Computed values

According to PBE, Pb substituting for Ti (site 2 of 4) in Ti6CN5 (space group P2/m) (1 in 12) has a lattice parameter a of 4.357 Å, a b-axis lattice constant of 4.344 Å, a c-axis lattice parameter of 6.884 Å, a mean dopant-site bond length (CN = 6) of 2.336 Å and a per-atom volume change ΔV/V_0 of 6.667 %.
According to r2SCAN+SOC, the Si_As defect in InAlAsBi (space group R3m) (sublattice concentration 1/7) (remark: doubtful: it includes the strain energy of another functional's geometry) has an energy of substitution of 1.36 eV.
According to PBEsol, a (100)-oriented surface of orthorhombic cobalt monophosphide (7.5 Å slab) has an E_vac − E_F of 5.18 eV.
At the MACE-MPA-0 (machine-learned potential) level, Cd2SSe (space group P4/mmm) shows a ΔE_f of -0.49 eV atom⁻¹.
At the optB88-vdW level, a (11-20)-oriented surface of Cd4ZnTe5 (space group R3m) (4.5 Å slab) (remark: doubtful: it includes the strain energy of another functional's geometry) shows a specific surface energy of 0.28 J m⁻².
According to LDA, SnPb3SeS3 (space group Pm-3m) has a max. Γ phonon freq. (computed cell) of 127.2 cm⁻¹.
According to MACE-MPA-0 (machine-learned potential), the V_Te× defect (site 3 of 8) in NbW3Te8 (space group Pm) (24-site supercell, all Δμ = 0 relative to the elemental phases) (remark: doubtful: it includes the strain energy of another functional's geometry) has a formation enthalpy of 2.17 eV.
According to LDA, the P_S defect (site 2 of 3) in ZrTiS3Se (space group P3m1) (sublattice concentration 1/12) has an energy of substitution of 2.32 eV.